Calculations on β-PbO2 (P42/mnm) (-1.2% biaxial strain in the (100) plane) with DFT-LDA yield a calculated electronic band gap of 0.21 eV. In the lab, unstrained PbO2 (β, P42/mnm) shows an optical gap of 1.7 eV.

Calculations on Rb2CaMgAs2 (P-4m2) with DFT-LDA yield a calculated electronic band gap of 1.20 eV.